Simulation summary

| Crystal | Case | Functional | Remark | Result |
|---|---|---|---|---|
| amorphous InGaZnO4 (cooled at 3 K/ps) | In atom (with a share of the trapped electrons; neighbours O at 2.09, 2.22, 2.32 and 2.33 Å; nearest metal Zn at 2.49 Å; 3.37 Å from the defect) at interstitial H (charge -1; as a hydroxyl; nearest metals Ga at 2.3 Å, Zn at 2.5 Å, Zn at 2.6 Å, In at 3.0 Å and Zn at 3.1 Å) | LAK ΔSCF on r2SCAN geometries | not checked against measurements; a learned potential made the glass; it may ionize in a larger cell; metals trap two of the electrons, and in HSE06 such forms are almost never as stable as charge +1; without the cell's charged background, about 0.2 eV higher per unit of positive charge | In 3d core-level binding energy shift relative to the In average in the defect-free film -0.59 eV |
| cubic In<sub>2</sub>O<sub>3</sub> | selenium at the oxygen position, charge 0, atom: In with 5 O at 2.08 to 2.24 Å and 1 Se at 2.49 Å, 2.5 Å from the defect | r2SCAN ΔSCF | such values missed their lab check, which had only other elements | ΔE<sub>B</sub>(In 3d) relative to the same site in the perfect lattice 0.13 eV; In 3d core-level shift with respect to the site-averaged pristine bulk value 0.09 eV; initial-state In 3d binding-energy shift with respect to the corresponding site in the pristine crystal 0.32 eV; screening contribution to the In 3d binding-energy shift with respect to the corresponding site in the pristine crystal -0.19 eV |
| amorphous mixed oxide of indium, gallium and zinc in the atomic proportions 10:1:1 | In atom (neighbours O at 2.08, 2.11, 2.21 and 2.39 Å; H at 1.80 Å; nearest metal Ga at 3.29 Å; 1.8 Å from the defect) at interstitial H (charge -1; as H on metal; nearest metals In at 1.8 Å, In at 2.7 Å, In at 2.7 Å, In at 3.1 Å and In at 3.1 Å) | r2SCAN ΔSCF | not checked against measurements; a learned potential made the glass; usually not the lowest form at this charge; without the cell's charged background, about 0.2 eV higher per unit of positive charge | In 3d core-level binding energy shift relative to the In average in the defect-free film -0.05 eV |
| amorphous In-Ga-Zn oxide (In:Ga:Zn = 4:2:3) | In atom (with a share of the trapped electrons; neighbours O at 2.14, 2.15 and 2.24 Å; nearest metal Zn at 2.52 Å; 1.83 Å from the defect) at an O vacancy holding one H (charge -1; as H on metal; the missing O was bonded to 1 In, 1 Ga and 1 Zn; nearest metals Zn at 1.8 Å, In at 1.8 Å, In at 2.8 Å, In at 2.9 Å and Ga at 3.1 Å) | HSE06 ΔSCF on r2SCAN geometries | not checked against measurements; a learned potential made the glass; metals trap two of the electrons, and in HSE06 such forms are almost never as stable as charge +1; without the cell's charged background, about 0.2 eV higher per unit of positive charge | In 3d core-level binding energy shift relative to the In average in the defect-free film -0.53 eV |
| amorphous mixed oxide of indium, gallium and zinc in the atomic proportions 2:1:1 | In atom (neighbours O at 2.05, 2.07, 2.15, 2.21 and 2.33 Å; nearest metal In at 3.16 Å; 2.75 Å from the defect) at interstitial H (charge +1; as a hydroxyl; nearest metals Ga at 2.5 Å, Zn at 2.6 Å, In at 2.7 Å, Zn at 2.8 Å and In at 3.0 Å) | LAK ΔSCF on r2SCAN geometries | not checked against measurements; a learned potential made the glass; includes a lasting rearrangement of the glass; without the cell's charged background, about 0.2 eV higher per unit of positive charge | In 3d core-level binding energy shift relative to the In average in the defect-free film 0.36 eV |
| amorphous mixed oxide of indium, gallium and zinc in the atomic proportions 2:1:2 | In atom (neighbours O at 2.07, 2.08, 2.14, 2.17 and 2.23 Å; nearest metal In at 3.26 Å), defect-free, quenched sample 2 | HSE06 ΔSCF on r2SCAN geometries | not checked against measurements; a learned potential made the glass | In 3d core-level binding energy shift relative to the In average in the defect-free film 0.01 eV |